Interstitial O (charge +1; spin moment 1 μB; 2.9 Å into the amorphous Si3N4 from the interface; nearest its centre are O at 0.0 Å, Si at 1.6 Å and Si at 1.6 Å) in a stack of SiO2/Si3N4 interface was studied in PBEsol on HSE06 geometries (remark: atoms' shifts narrowly missed their lab check; one small model of the interface; atoms move off their sites), where its initial-state ΔBE(N 1s) due to the defect (single atom, highest ΔBE of 3 site types 2.7 Å from defect center) equals 1.46 eV, its initial-state shift in the 1s binding energy of one nitrogen atom caused by the defect centered 3.0 Å away equals 0.33 eV, its initial-state shift in the 1s binding energy of one oxygen atom caused by the defect centered 3.0 Å away equals 0.26 eV, its initial-state ΔBE(Si 2p) due to the defect (single atom, lower ΔBE of 2 site types 3.2 Å from defect center) equals 0.11 eV, its defect-induced Si 2p BE shift without final-state effects (one atom 3.2 Å from the defect center, higher signed value of the 2 site types there) equals 0.80 eV and its initial-state ΔBE(Si 2p) due to the defect (single atom, lower ΔBE of 2 site types 3.4 Å from defect center) equals 0.18 eV. Within PBEsol on HSE06 geometries, an N vacancy (charge +3; 6.1 Å into the Al0.25Ga0.75N from the interface at the Ga face (0001) of GaN; nearest its centre are Al at 2.4 Å, Ga at 2.4 Å and Ga at 2.4 Å) in a stack of pseudomorphic Al0.25Ga0.75N on GaN(0001) (remark: atoms' shifts narrowly missed their lab check; one small model of the interface; the alloy is an ordered stand-in) is found to have an initial-state N 1s core-level binding-energy shift from the defect, 3-atom mean at 3.2 Å from the defect's centre, sort ranked 3rd highest in value of 3 there of 1.18 eV, an initial-state ΔBE of N 1s induced by the defect, mean of 2 atoms at 3.2 Å from the defect's centre, the 2nd most positive of 3 sorts at that distance of 1.31 eV, an initial-state N 1s binding-energy shift caused by the defect (mean over 2 atoms 3.2 Å from the defect's centre, the highest in value of 3 sorts there) of 1.40 eV and an average initial-state N 1s BE shift due to the defect for 2 atoms 3.3 Å from its center of 1.31 eV.